DFT results

Task: estimate the r2SCAN+U result for AgCoIrO6 (P-31c).
Answer: compression modulus 114 GPa

Task: estimate the r²SCAN result for O11 Pb1 Pt4 Sr4 (No. 2).
Answer: compression modulus 96 GPa

Task: estimate the r2SCAN+rVV10 result for Nb2NiSe2S4 (C2/m).
Answer: compression modulus 44 GPa

Task: estimate the r2SCAN+rVV10 result for C12H12Cu3N8 (No. 2).
Answer: compression modulus 23 GPa